Simulation summary

C₁₃H₁₃Br₃O₃ (P1̄) by r2SCAN+rVV10 shifted to the HSE06 gap → n(589 nm) at 36° from the b axis 1.70, n (λ = 589 nm, E at 47° to a) 1.74, refractive index at 589 nm at 40° to the c axis 1.76